Compound  Symmetry  Functional  Remark  Energy of mixing from In5AlP4Sb2 and In5AlAs4Sb2 in the Pm structure [meV/atom]
AlAs$_{2}$In$_{5}$P$_{2}$Sb$_{2}$  No. 6  MN15  doubtful: it includes the strain energy of another functional's geometry  2.911